According to r²SCAN+rVV10//rev-vdW-DF2, dissociation of adsorbed AlH<sub>3</sub>(N(CH<sub>3</sub>)<sub>3</sub>) into adsorbed AlH<sub>2</sub>(N(CH<sub>3</sub>)<sub>3</sub>) and an adsorbed H atom on the Al-terminated (110) surface of Al<sub>3</sub>Ti (remark: this method puts whole depositions too far uphill) has a ΔE<sub>rxn</sub> (species adsorbed separately) of -0.19 eV. At the r²SCAN ΔSCF level, an In atom (with a share of the trapped electrons; neighbours O at 2.10, 2.17, 2.20 and 2.34 Å; nearest metal In at 2.80 Å; 3.9 Å from the defect) at interstitial H (charge -1; as a hydroxyl; nearest metals Zn at 2.5 Å, In at 2.7 Å, Ga at 2.9 Å, In at 3.0 Å and In at 3.0 Å) in amorphous InGaZnO4 (cooled at 270 K/ps) (remark: not checked against measurements; a learned potential made the glass; it may ionize in a larger cell; metals trap two of the electrons, and in HSE06 such forms are almost never as stable as charge +1; without the cell's charged background, about 0.2 eV higher per unit of positive charge) shows a core-electron binding energy shift ΔCEBE of In 3d from the In mean in the defect-free film of -0.54 eV. According to transition-state theory on r²SCAN+rVV10, an inhibitor layer of aniline (bound by aniline → aniline*) on a-HfO<sub>2</sub> (F coverage: 6.7 nm⁻²) (1.19 nm² slab cell, inhibitor loading 0.8 molecules/nm²) (remark: this method missed its lab check on layers' densities and losses; one patch of a glass that a learned potential made; the slab has a lower form) has a log10 of the molecular desorption rate constant in s⁻¹ at 150 °C of 0.7, a log10 of the molecular desorption rate constant in s⁻¹ at 250 °C of 3.9, a log10 of the molecular desorption rate constant in s⁻¹ at 350 °C of 6.1 and a log10 of the molecular desorption rate constant in s⁻¹ at 450 °C of 7.7. According to RPBE on r²SCAN+rVV10 geometries, single Cs atom on freestanding monolayer 1H-MoS<sub>2</sub> with one Mo and three adjacent S atoms removed from the upper face (remark: not checked against measurements) has an E<sub>a</sub> for penetration of the sheet from above, from the landing site of 5.41 eV and a penetration barrier from below, relative to the landing site of 5.40 eV. According to DD-r²SCAN, the complex formed by H in an interstitial position and H in an interstitial position in monoclinic ZrO<sub>2</sub> [P2<sub>1</sub>/c] (ground-state structure at each charge state q) (remark: the pair may not be bound; not checked against measurements) has an ε(+2/0) − E<sub>v</sub> of 3.89 eV, a pressure coefficient of ε(+2/0) − E<sub>V</sub> of 14 meV/GPa and a pressure coefficient of the depth of the (+2/0) charge transition level below the conduction band edge of -13 meV/GPa. At the a collision-limit estimate on PBE0-D3(BJ) with Lindemann falloff level, the gas-phase reaction Al(iPr-amd)(CH3)2 → Al(CH3)2 + iPr-amd (iPr-amd: N,N'-diisopropylacetamidinate) (remark: not checked against measurements) shows a lg(k<sub>upper</sub> / s⁻¹) at 300 °C, 100 Pa of N<sub>2</sub> of -24.4. According to HSE06, polar orthorhombic (Pca21) Hf<sub>0.5</sub>Zr<sub>0.5</sub>O<sub>2</sub> with Ba on 6.25% of the cation sites and Ta on 12.5% of the cation sites (unstressed, disorder represented by a single Hf<sub>13</sub>Zr<sub>13</sub>Ta<sub>4</sub>Ba<sub>2</sub>O<sub>64</sub> quasirandom cell) (remark: not checked against measurements) has an average high-frequency dielectric constant ε<sub>∞</sub> of 4.61. At the PBEsol with a finer k-mesh on r²SCAN+rVV10 geometries level, a shorted capacitor of polar (Pca21) Hf0.5Zr0.5O2 (111) between Ru(0001) electrodes (6 cation planes thick, ordered alloy, hcp Ru strained to fit the film, abrupt single-domain model, polarization counted from cubic fluorite, with 1/2 O added for each outermost cation at its top interface, at the bottom electrode) (remark: the same calculation in r2SCAN+rVV10 missed its lab check; includes any change in the interface's bonding) shows a change in electron Schottky barrier height on polarization reversal (P away from minus toward the electrode) of -0.14 eV. At the r²SCAN-D4//ωB97X-D3(BJ) level, the gas-phase dissociative ionization e⁻ + nPrOH → CH3CH2CH2O⁺ (rearranged) + H + 2 e⁻ (parent molecule: 1-propanol) shows a thermochemical threshold E<sub>th</sub>(0 K) of 10.37 eV. At the DD-r²SCAN level, P on O's site in α-Al2O3 [R-3c] (net spin 1 μB at charge +4 and 0 μB at charge +3) (remark: it has rearranged away from the named sites; an unsure charge correction; such values missed their lab check) shows a Franck–Condon relaxation energy in charge state +4 after a vertical transition from charge state +3 of 1.80 eV, a S<sub>HR</sub> in charge state +4, from the geometry of charge state +3 of 34, an accepting-mode phonon energy ħΩ for charge state +4, along the +4/+3 configuration coordinate of 46 meV, a Franck–Condon relaxation energy in charge state +3 after a vertical transition from charge state +4 of 1.88 eV, a S<sub>HR</sub> in charge state +3, from the geometry of charge state +4 of 32 and an accepting-mode phonon energy ħΩ for charge state +3, along the +4/+3 configuration coordinate of 53 meV. At the harmonic transition-state theory on optB88-vdW//rev-vdW-DF2 level, the transfer of one hydrogen atom from CH<sub>3</sub>CHCH<sub>2</sub>* to the surface, leaving CH<sub>2</sub>CHCH<sub>2</sub>*, on Co/Si-terminated CoSi(100) with Si preadsorbed at an areal density of 15.4 nm⁻² (surface cell area 1.17 nm²) (remark: the same calculation in rev-vdW-DF2 missed its lab check on clean surfaces' barriers; the surface itself rearranges; the barrier may be too high, as the path starts above the reactants' lowest state; the layer rearranges into a higher form than its reference, and a lower one may exist) shows a log10(k<sub>f</sub>/s⁻¹) at 200 °C of -3.4, a log10(k<sub>f</sub>/s⁻¹) at 300 °C of -0.4 and a log10(k<sub>f</sub>/s⁻¹) at 400 °C of 1.8. At the ωB97X-D3(BJ) level, the reactant complex of the gas-phase reaction HfCp2Cl2 + C6H5OH → Hf(OC6H5)CpCl2 + CpH (singlet; second reactant: a molecular model of a phenolic hydroxyl; surface modeled: an oxidised carbon mask, or a resist) shows a H-C bond distance (bond that forms during the reaction) of 3.37 Å and a H-C MBO (bond formed on reaction) of 0.00. According to ωB97X-D3(BJ), gaseous WO2Cl2⁺ (doublet, cation of: dichlorodioxotungsten) has a zero-point vibrational energy of 0.223 eV, an ω<sub>min</sub> (harmonic) of 125 cm^-1 and a max. harmonic vib. freq. of 1047 cm^-1. At the r²SCAN level, an Al self-interstitial in IrAl<sub>3</sub> [P6<sub>3</sub>/mmc] (remark: this method missed its lab check on diffusion in compounds; may depend on the cell's size; may not be converged with the cell's size; uses lower magnetic states in which it wasn't relaxed; the crystal distorts easily, so it may depend on the cell) shows a basal-plane migration energy of 0.79 eV, a migration energy in the basal plane, referenced to the lowest-energy metastable state on the migration path of 0.67 eV, a migration energy E<sub>m</sub> (∥ c) of 1.52 eV and an E<sub>m</sub> (∥ c) from the lowest metastable minimum on the path of 1.40 eV. According to r²SCAN-D4//ωB97X-D3(BJ), the gas-phase EI fragmentation pathway AlCl₂(OCH₂CF₃) + e⁻ → [AlCl₂]⁺ + OCH₂CF₃ + 2e⁻ (remark: not checked against measurements) has a thermochemical threshold E<sub>th</sub>(0 K) of 12.74 eV. At the scalar-relativistic ωB97M-V level, an isolated pair of neutral K and Ga atoms (lowest electronic state found, relative to the separate atoms) (remark: not checked against measurements) shows an E<sub>int</sub> at R = 0.2 Å of 10945.6 eV, an E<sub>int</sub> at R = 0.25 Å of 6696.3 eV, an E<sub>int</sub> at R = 0.3 Å of 4317.5 eV, an E<sub>int</sub> at R = 0.35 Å of 2933.7 eV, an E<sub>int</sub> at R = 0.4 Å of 2089.6 eV and an E<sub>int</sub> at R = 0.45 Å of 1537.7 eV. According to harmonic transition-state theory on RPBE//rev-vdW-DF2, the reaction RhH(PF3)* → RhH* + PF3* on Si-terminated MnP-type RhSi(011) (axes b < a < c) has a log10(k<sub>f</sub>/s⁻¹) at 200 °C of -5.5, a log10(k<sub>f</sub>/s⁻¹) at 300 °C of -2.4, a log10(k<sub>f</sub>/s⁻¹) at 400 °C of -0.2 and a log10 of the reverse rate constant in s⁻¹ at 300 °C, per site at unit coverages of 4.7. According to transition-state theory on optB88-vdW//r²SCAN+rVV10, the reaction O-[C5H13O2Si]* + HfCp(NMe2)3 → O-Hf(C5H5)(NMe2)2* + [C5H13O2Si]NMe2 (HfCp(NMe2)3 = (cyclopentadienyl)tris(dimethylamido)hafnium) at a full inhibitor layer of trimethoxy(propyl)silane (bound by Si(nPr)(OMe)3 + H* → SiC5H13O2* + CH4O; 2.8 per nm²) on amorphous SiO2 with 4.1 OH per nm² (1.45 nm² cell, gas at 10 Pa) (remark: not checked against measurements; from a constrained structure, not a true saddle; one patch of a glass that a learned potential made; the final products' energy is unknown; the slab has a lower form; with estimated vibrations) has a log10 of the site-normalized net reaction rate in s⁻¹ at 150 °C, with competing channels neglected of -48.8, a log10 of the site-normalized net reaction rate in s⁻¹ at 250 °C, with competing channels neglected of -40.4 and a log10 of the site-normalized net reaction rate in s⁻¹ at 350 °C, with competing channels neglected of -34.7. According to LAK on r²SCAN geometries, an O atom (bonded to 1 Ga and 3 Zn at 1.84 to 2.39 Å) in amorphous indium gallium zinc oxide with an atomic ratio of In:Ga:Zn = 1:3:6 (melt-quench model no. 1, without defects) (remark: such values missed their lab check; a learned potential made the glass) has a ¹⁷O quadrupole coupling constant (C_Q) of 3.25 MHz. At the RPBE level, Si dangling bond with two N and one O back bonds near the Si(001)/Si<sub>2</sub>N<sub>2</sub>O interface (3.5 Å into the amorphous Si2N2O from interface 1, total charge 0, reaction: Si-H + HF → Si-F + H2) (remark: one path at one site in one model; the products have a lower arrangement; not checked against measurements) shows a final-state energy relative to the isolated neutral passivated site and gas-phase HF of 0.22 eV. At the LC-ωPBE-D3(BJ)/SMD//B3LYP-D4 with no outer waters level, the formation of [Ru(HO<sub>2</sub>)(H<sub>2</sub>O)<sub>5</sub>]²⁺ from [Ru(H<sub>2</sub>O)<sub>6</sub>]³⁺ and HO<sub>2</sub>⁻ in aqueous solution with release of H<sub>2</sub>O (ligand, in any protonation state: peroxide) (remark: the same calculation in ωB97M-V/SMD missed its lab check; the method's mean absolute error on like measurements is 8.8 log units) shows a log10 of the complex formation constant at 25 °C of 28.5. According to r²SCAN+rVV10 with PBEsol's Born charges and ε∞, anatase TiO<sub>2</sub> with 1 Ti replaced by Be plus 1 Be interstitial per 8 f.u. (lowest in energy of the arrangements tried, relaxed to σ<sub>ij</sub> = 0, P1 space group, ideal anatase frame with a ≤ b, one domain, fixed-strain response at 0 K) (remark: this method missed its lab check; the cell is polar, so this may be a frozen ferroelectric's response) has a mean static dielectric constant ε<sub>0</sub> of 42.9, a static dielectric constant along a of 52.3, a static dielectric constant along b of 54.5 and a static dielectric tensor component ε<sub>cc</sub> of 21.9. According to DD-PBE0 on r²SCAN+rVV10 geometries, perovskite-phase SrTiO<sub>3</sub> with 2 aluminum substituted for titanium and 1 oxygen vacancy for every 4 formula units (lowest-energy configuration found, relaxed to zero stress, space group P4/mmm) (remark: not checked against measurements) has a calculated energy gap of 4.1 eV. At the PBEsol + defect scattering theory level, Ni on Si's site in MoSi2 [I4/mmm] (remark: not checked against measurements; only the initial slope, as a whole at.% may add far less; may not be converged with the cell's size; it's magnetic in only some functionals) shows a direction-averaged residual resistivity per atomic percent in the dilute limit of 190 μΩ cm per at.%.